Calculated properties

1. chalcopyrite AgInS2 in I-42d, shear strain of +1.5% between the [100] and [001] directions: r2SCAN (remark: without LO-TO splitting) top optical phonon 324 cm-1